Within GW (G0W0 from PBE), tetragonal ordered ZnSe0.5Te0.5 [P-4m2, No. 115] is found to have a calculated direct band gap of 1.805 eV. Experimentally, ZnSe0.5Te0.5 (alloy, F-43m) has a band gap of 2.12 eV.